Compound & Symmetry & System & Functional & Frequency of the lowest Γ-point optical mode (negative values denote imaginary frequencies) [cm⁻¹] \\
\hline
niobium oxide diiodide (NbOI$_2$) & No. 5 & [001] axis strained uniaxially by -2% & PBE+D3(BJ) & 53.16 \\